{"compound": "Sn2CSi5", "space_group": "No. 35", "method": "PBEsol", "ΔE_f [eV atom⁻¹]": 0.34}
{"compound": "GeSi5C5Sn", "space_group": "No. 156", "method": "MS2", "remark": "doubtful: it includes the strain energy of another functional's geometry", "ΔE_f [eV atom⁻¹]": 0.23}
{"compound": "AlBiSe2", "space_group": "No. 15", "method": "optB88-vdW", "remark": "doubtful: it includes the strain energy of another functional's geometry", "ΔE_f [eV atom⁻¹]": -0.63}
{"compound": "Ga5P2As2Sb", "space_group": "I-4m2", "method": "SOGGA", "ΔE_f [eV atom⁻¹]": -0.24}
{"compound": "TaMoSi", "space_group": "No. 46", "method": "PBEsol", "ΔE_f [eV atom⁻¹]": -0.49}
{"compound": "RbBiS2", "space_group": "R-3m", "method": "WC", "ΔE_f [eV atom⁻¹]": -0.82}
{"compound": "Fe2P-type Pt2Ge", "method": "r²SCAN-L", "remark": "doubtful: it includes the strain energy of another functional's geometry", "ΔE_f [eV atom⁻¹]": -0.30}
{"compound": "Na4Be4AsP3", "space_group": "No. 44", "method": "PET-MAD-S 1.6+D3(BJ) (machine-learned potential)", "ΔE_f [eV atom⁻¹]": -0.58}
{"compound": "Cu2CdHfSe2Te2", "space_group": "Fmm2", "method": "rev-vdW-DF2", "remark": "doubtful: it includes the strain energy of another functional's geometry", "ΔE_f [eV atom⁻¹]": -0.39}
{"compound": "AgCuIn", "space_group": "I4mm", "method": "PET-MAD-S 1.6 (machine-learned potential)", "ΔE_f [eV atom⁻¹]": 0.03}
{"compound": "NbTiN", "space_group": "No. 129", "method": "AM05", "ΔE_f [eV atom⁻¹]": -0.94}
{"compound": "Mg5S3SeTe", "space_group": "No. 44", "method": "HSE06", "ΔE_f [eV atom⁻¹]": -1.40}
{"compound": "HfNbCGa", "space_group": "No. 186", "method": "MACE-MPA-0 (machine-learned potential)", "ΔE_f [eV atom⁻¹]": -0.66}
{"compound": "LaY2Sn", "space_group": "No. 99", "method": "PBEsol", "ΔE_f [eV atom⁻¹]": -0.40}
{"compound": "Ti2Zr2N3", "space_group": "No. 12", "method": "r²SCAN", "ΔE_f [eV atom⁻¹]": -1.69}
{"compound": "NbW3O8", "space_group": "R3m", "method": "rVV10", "ΔE_f [eV atom⁻¹]": -2.13}